DFT results

crystal & symmetry & functional & result \\
\hline
Y2MnSnO6 & R3, No. 146 & r2SCAN+U & effective mass of holes in the a–b plane 3.8 m_0; hole eff. mass (c direction) 2.4 m_0 \\
TlDyTe2 & R-3m, No. 166 & r2SCAN+rVV10 & effective mass of holes in the a–b plane 0.27 m_0; hole eff. mass (c direction) 0.16 m_0 \\
CaBiCuS3 & P21/m & r2SCAN & hole effective mass along [010] 0.49 m_0 \\
TlTaOBr2Cl2 & C2, No. 5 & r2SCAN+rVV10 & hole effective mass at 4 degrees from the direction perpendicular to the ab plane 0.34 m_0; hole eff. mass (4° from a) 1.1 m_0; hole effective mass along [010] 1.4 m_0 \\